DFT results

* amorphous SiO2 with 1.4 free OH groups per nm², recoil ejection of OH from the surface, OH launched as a whole along the outward normal, its O having 1 bond to surface Si and lying 0.11 Å below the outermost atom, 1.45 nm² surface cell, T = 0 K: r²SCAN (remark: a learned potential made the glass) interatomic distance in the O–Si bond to the surface before momentum transfer 1.62 Å, O-H bond length within the group (before the kick) 0.96 Å, total QTAIM charge of the group prior to recoil -0.79 e, q(O) of the kicked atom (Bader partitioning, before recoil) -1.44 e, average QTAIM charge of the Si atoms directly bonded to it before the impulse 3.21 e